Computed values

When Mo₂RhAgO₈ [P3̄m1] is calculated with HSE06, the calculated energy gap is 3.3 eV. When Pu₂ONBr [C2/m] is calculated with HSE06, the calculated energy gap is 1.6 eV. When SrS₄O₁₃ [C2/c] is calculated with HSE06, the calculated energy gap is 7.0 eV. We ran HSE06 on TcTl₂Br₂Cl₄ [I4/mmm] and found that its calculated energy gap is 2.7 eV.